With r2SCAN+rVV10, we obtain for BaRuSi (Cmcm, no. 63) a N_5d(E_F) of Ba in states/(eV·Ba atom) of 0.64, a N_4d(E_F) of Ru in states/(eV·Ru atom) of 0.52 and a N_3p(E_F) of Si in states/(eV·Si atom) of 0.33.